We ran rev-vdW-DF2//r2SCAN+rVV10 on the surface formed by adsorbing 0.9 H per nm² on clean NiSi(010) (Miller indices in the Pnma cell whose shortest axis is b) (simulation cell with a 1.13 nm² cross-section parallel to the surface) (remark: the starting surface has a lower form) and found that its Φ is 4.89 eV and its work function change relative to the unmodified surface is 0.02 eV.

We ran rev-vdW-DF2//r2SCAN+rVV10 on MoO2Cl2 adsorbed on a full inhibitor layer of acetylacetone (enol) (bound by Hacac + OH* → C5H7O2* + H2O; 3.6 per nm²), less one molecule per cell, on non-crystalline Al2O3 with 7.2 surface OH groups per square nanometer (cell footprint 1.11 nm²) (remark: not checked against measurements; it binds more strongly between the inhibitors; one patch of a glass that a learned potential made; the slab has a lower form) and found that its energy of molecular adsorption, with negative values meaning bound is -0.30 eV.

We ran HSE06 on r2SCAN geometries on an O atom (bonded to 2 Ga and 1 Zn; 3.17 Å from the defect) at an O vacancy (charge +2; the missing O was bonded to 3 Ga; nearest metals Ga at 2.5 Å, Ga at 2.7 Å, Ga at 3.3 Å, Zn at 3.3 Å and Zn at 3.4 Å) in amorphous multicomponent oxide with In, Ga and Zn cations in a mole ratio of 1:2:1 (remark: such values missed their lab check; a learned potential made the glass; includes a lasting rearrangement of the glass) and found that its ¹⁷O quadrupolar coupling constant C_Q is 4.38 MHz.

We ran ωB97X-D3(BJ) on the saddle point for the gas-phase Ni(CH2CHCH2)2 + N2H4 → Ni(CH2CHCH2)(NH2NH) + CH3CHCH2 protonolysis reaction (S = 0 pathway) and found that its Ni-C distance (breaking bond) is 2.12 Å, its Mayer bond order for the Ni-C bond being cleaved is 0.74, its H-N distance (breaking bond) is 1.41 Å, its Mayer bond order for the H-N bond being cleaved is 0.33, its r_Ni–N (forming bond) is 1.89 Å and its Ni–N Mayer bond order (forming bond) is 0.73.

When gaseous Zr(OMe)3(SMe)⁻ (doublet, anion of: (methanethiolato)trimethoxozirconium) is calculated with ωB97X-D3(BJ) (remark: the ion is at best metastable), the zero-point vibrational energy is 4.403 eV.

We ran rev-vdW-DF2 on the decomposition of surface-bound COH to surface-bound CO and hydrogen adatom on Rh(111) (remark: not checked against measurements) and found that its ΔE_rxn (species adsorbed separately) is -0.71 eV.

When an O atom (neighbours Ga at 1.88 Å (which has 5 O), Zn at 1.99 Å (4 O), In at 2.09 Å (5 O)) in amorphous multicomponent oxide with In, Ga and Zn cations in a mole ratio of 2:1:2 (quenched structure 1, no defects, broadening of 1 eV, energy axis shifted so the ZnO peak matches experiment) is calculated with LAK with a full core hole on r2SCAN geometries (remark: such values missed their lab check; a learned potential made the glass), the photon energy at which the O K-edge absorption cross section first reaches 0.25 Mb is 531.57 eV, the O K-edge XAS centroid (528–548 eV) is 538.37 eV, the O K-edge XAS peak position (1st of 3 peaks) is 533.8 eV, the O K-edge XAS peak position (peak 2 of 3) is 535.5 eV and the photon energy at the 3rd of 3 O K-edge absorption maxima is 542.9 eV.

When gaseous P(tBu)Cl2 (name: (tert-butyl)dichlorophosphine) is calculated with ωB97X-D3(BJ), the P–C distance (center to ligand) is 1.856 Å, the P–Cl distance (center to ligand) is 2.056 Å, the C–P–Cl interatomic angle is 101 ° and the θ_Cl-P-Cl is 100 °.

When the reaction SiBr4* → SiBr3* + Br* on Si-terminated C49-TiSi2(021) (axes a < c < b) is calculated with harmonic transition-state theory on RPBE//rev-vdW-DF2 (remark: the reactant is unbound in this method, so this means little), the log10 of the forward rate constant in s⁻¹ at 200 °C is 7.6, the log10 of the forward rate constant in s⁻¹ at 300 °C is 8.6 and the log10 of the forward rate constant in s⁻¹ at 400 °C is 9.3.

When an individual Ta atom on an uncovered TaC(100) substrate (no chemical reaction with the support) is calculated with RPBE (remark: the same calculation in r2SCAN+rVV10 missed its lab check), the binding energy relative to the free atom (positive = bound) is 4.49 eV.

We ran B3LYP-D4/C-PCM on Al–N bond cleavage in Al(OH)2(H2O)-NHAl(OH)2(H2O) (AlN cluster model) by acetic acid in aqueous solution (3 additional explicit H₂O, etchant at 1 mol L⁻¹, path starting with binding of the new group at the metal center) (remark: this method missed its lab check; the metal has fewer neighbors than in many solids, so may react far more easily than its film; the metal may hold too few waters; ωB97M-V's barriers on metals are below measured ones; forms with a further bridge, which can be much lower, were left out) and found that its Gibbs free energy rise ΔG (25 °C, between the two barrier-defining points of ωB97M-V) is 49.2 kJ/mol.

When the N PKA in Si3N4 (182-atom β-Si3N4 cell at 0 K, struck atom outside the threefold axes with 3 bonds to Si, momentum tilted approx. 3° from [-1010] and 55° from the direction of a bonded neighbour, N atom at forward distance 4.1 Å and lateral offset 0.5 Å) is calculated with r2SCAN molecular dynamics, the max. KE of any other atom (E_PKA = 11.9 eV) is 0.7 eV, the max. KE of any other atom (E_PKA = 14.3 eV) is 0.8 eV, the max. KE of any other atom (E_PKA = 15.7 eV) is 0.8 eV and the max. KE of any other atom (E_PKA = 17.2 eV) is 0.9 eV.

We ran harmonic transition-state theory on r2SCAN+rVV10//rev-vdW-DF2 on SiO* + * → O* + Si* on Ir(111), with * a surface site (remark: the same calculation in rev-vdW-DF2 missed its lab check on barriers) and found that its log10 of the forward rate constant in s⁻¹ at 200 °C is -3.0, its log10 of the forward rate constant in s⁻¹ at 300 °C is -0.3, its log10 of the forward rate constant in s⁻¹ at 400 °C is 1.6, its log10(k_rev/s⁻¹) at 300 °C, per site at unit coverages is 4.6 and its log10 γ at 300 °C, γ = reaction probability per gas-surface collision is 0.0.

We ran ωB97M-V/SMD//B3LYP-D4 with no outer waters on aqueous [SbF5]²⁻ (distorted square pyramidal, singlet) and found that its HOMO eigenvalue is -8.857 eV, its LUMO energy (may be a diffuse state) is 1.324 eV, its solvation energy ΔE_solv in implicit solvent is -853.9 kJ/mol and its magnitude of the dipole moment with the center of mass as origin is 5.19 D.

We ran ωB97M-V//ωB97X-D3(BJ) on the gas-phase reaction CoCp(CO) + HOSiH2OSiH2OH → CoH(OSiH2OSiH2OH)Cp(CO) (second reactant: a molecular model of a pair of neighbouring silanols; surface modeled: silica) (remark: not checked against measurements) and found that its 298 K reaction enthalpy is 5.8 kJ/mol, its molar Gibbs energy change on reaction at 100 °C and a pressure of 1 bar is 89.6 kJ/mol, its molar Gibbs energy change on reaction at 200 °C and a pressure of 1 bar is 112.7 kJ/mol, its molar Gibbs energy change on reaction at 300 °C and a pressure of 1 bar is 135.9 kJ/mol and its molar Gibbs energy change on reaction at 400 °C and a pressure of 1 bar is 159.0 kJ/mol.

When the step HCl* + O* → OH* + Cl* on the (0001) facet of Co is calculated with optB88-vdW//rev-vdW-DF2 (remark: not checked against measurements), the ΔE_rxn (species adsorbed separately) is -1.48 eV.

We ran optB86b-vdW on r2SCAN geometries on a Co-on-C substitution in hexagonal WC in No. 187 (remark: not checked against measurements) and found that its Co impurity formation energy, referenced to bulk Co and diamond is 5.62 eV.

We ran optB88-vdW//rev-vdW-DF2 on the elementary step MoBr2(ads) + H(ads) → MoBr(ads) + HBr(ads) on the Si-terminated (110) surface of Mo3Si (remark: the same calculation in rev-vdW-DF2 missed its lab check; the top lies below the separated reactants or products) and found that its ΔE‡ from the separately adsorbed reactants is 1.22 eV.

When randomly distributed substitutional H on N sites in trigonal Ta2N in No. 164 (c = 3.0/100 per lattice site, or 9% relative to N sites only) is calculated with LDA on PBEsol geometries, the electronic density of states at the Fermi energy, N(EF) is 0.41 states/(eV atom).

When one CO2 molecule in a-SiO2 (1 OH per 6 Si, Si36O75H6 supercell) (guest at the saddle point, in the migration bottleneck of one glass model, centred 0.7 Å from the nearest atom before gas insertion, tightest contact O to H 1.97 Å) is calculated with r2SCAN+rVV10 (remark: the glass is a bond-switching model; a lower path may be missing), the Bader charge q_mol of the molecule is -0.01 e, the maximum bond length in the molecule is 1.168 Å, the largest atomic displacement u_max (glass atoms only) is 2.17 Å and the E_strain (glass) is 0.85 eV.

We ran rev-vdW-DF2//r2SCAN+rVV10 on the reaction Si-H* + Mo(C6H6)2 → Si-Mo(C6H6)(C6H6·H)* on Si(100)-(2×1) with two H per dimer, one on each dimer atom (cell footprint 1.18 nm²) (remark: r2SCAN+rVV10 missed its lab check on barriers; a lower path may exist; a structure isn't fully relaxed) and found that its transition-state energy relative to the separated reactants is 1.51 eV.

When CO on the clean rutile TiO2(110) surface (undissociated, 0.87 molecules/nm²) is calculated with r2SCAN+rVV10, the E_def(surface) is 0.07 eV, the E_def(adsorbate) is 0.00 eV, the interaction energy of the strained adsorbate and surface in the distortion/interaction analysis is -0.64 eV, the non-local van der Waals contribution to the adsorption energy is -0.14 eV, the ZPE change on adsorption is 0.05 eV and the largest harmonic wavenumber of the adsorbed species is 2244 1/cm.

We ran HSE06 on the N–C complex (N_O–C_Si) in alpha-quartz SiO2 (charge 0, spin 1/2, about C1 symmetry, nucleus: O with 1 C at 1.39 Å and 1 Si at 1.64 Å, 2.29 Å from the atom with the most spin) and found that its l = 1 component of the spin population in the atom's PAW sphere is 0.029 electrons.

We ran r2SCAN on r2SCAN+rVV10 geometries on a C atom (in C4H10AlO; bonded to 3 H and C; one of 2 alike) of reacted AlMe2(OiPr) (split into C4H10AlO (on W) and CH3 (on W)) on pristine W(110) (adsorbed at an areal density of 0.88/nm²) (remark: other products may be lower) and found that its Bader effective charge of carbon in the ground state is 0.01 e, its final-state partial charge on C from Bader analysis, including the charge of the core hole is -1.11 e, its change in adsorbate Bader electron population from the ground state to the core-hole state (overestimates electron transfer) is 0.46 and its spread of the C 1s initial-state shifts across like atoms (highest minus lowest) is 0.19 eV.